| Compound | Space group | System | Theory | Remark | Result |
|---|---|---|---|---|---|
| amorphous In-Ga-Zn oxide (In:Ga:Zn = 3:1:2) | - | In atom (bonded to 5 O; 3.98 Å from the defect) at an O vacancy holding one H (charge -1; as H on metal; the missing O was bonded to 1 In and 3 Zn; nearest metals Zn at 1.7 Å, Zn at 1.9 Å, In at 2.0 Å, Zn at 2.1 Å and Zn at 3.3 Å) | DFT (r2SCAN) | not checked against measurements; a learned potential made the glass; it may ionize in a larger cell; metals trap two of the electrons, and in HSE06 such forms are almost never as stable as charge +1; without the cell's charged background, about 0.2 eV higher per unit of positive charge; with the core hole its sign may differ | In 1s binding energy shift without final-state effects, relative to the In average in the defect-free film 0.13 eV; change in the atom's initial-state In 1s binding energy on introducing the defect 0.08 eV |
| nickel atom replacing rhodium at the Σ3 [1-10](112) symmetric tilt grain boundary in RhAl of CsCl type | - | one solute per 0.87 nm² of boundary area | DFT (PBEsol) | not checked against measurements | change in Griffith work of interfacial separation per solute atom (Rice-Wang, negative if embrittling), solute at the energetically preferred site on either fracture surface -0.25 eV |
| PtAl2 | Fm-3m | Ta on Al's site, rich limits set by the pure elements or spontaneous vacancies, ignoring other compounds | optB86b-vdW on r2SCAN geometries | not checked against measurements | solution energy of Ta under Pt-rich conditions, relative to bulk Ta 0.20 eV; solution energy of Ta under Al-rich conditions, relative to bulk Ta 1.52 eV |
| an extra Zr atom in hydrogenated amorphous silicon nitride (SiN:H) with 20% H | - | charge 0, mean over cells | DFT (r2SCAN) | not checked against measurements; the glass is a bond-switching model; a lower path may be missing; a saddle is unconfirmed; the guest binds to a flaw of the glass in some cells | barrier for 10 Å migration out of its deepest site 5.21 eV |
| α-cristobalite SiO2(101) surface with 4.9 single silanol groups per nm² | - | band of the symmetric Al-C stretch of CH3 bonded to Al (one mode per cell) at the reacting site after the step Hf-O-H* + AlMe3 → Hf-O-AlMe2* + CH4 (earlier: HfCl4 binds at O-H and loses Cl as HCl, then H2O replaces the grafted group's Cl with OH, releasing HCl (three times)), simulation cell of 1.6 nm² | rev-vdW-DF2 | the product may have lower forms | d_avg of the bonds involved in the stretching mode 1.974 Å |
| ZrHfO4 | Pc, monoclinic | Si_{Hf}-W_{Hf} associate, polar orthorhombic phase, Hf and Zr in alternate (001) planes, charge 0, spin 1, about C1 symmetry, nucleus: Si with 4 O at 1.65 to 1.70 Å, part of the defect, 4.15 Å from the atom with the most spin | hybrid DFT (HSE06) | the isotropic part lacks core polarization | ²⁹Si isotropic hyperfine coupling constant -0.45 MHz; anisotropic part b of the silicon-29 hyperfine interaction (where A∥ = a + 2b) -0.26 MHz |
| the reactant complex of the gas-phase ligand exchange GaF3 + SiH(CH3)3 → GaHF2 + SiF(CH3)3 | - | singlet | ωB97X-D3(BJ) | - | Si-F bond distance (bond that forms during the reaction) 3.24 Å; silicon-fluorine bond order from Mayer analysis for the bond that the reaction forms 0.02 |
| W adatom on freestanding monolayer 2H-WS2 under 4% biaxial tensile strain | - | - | dielectric-dependent range-separated hybrid r2SCAN | a further charge may be stable | most stable charge state for EF at midgap 0.00 e; most positive stable charge state 1 e; lower limit of the stable charge-state range -1 e |